Simulation summary

Mg2TiSnO6 in R-3 / r²SCAN / compression modulus 168 GPa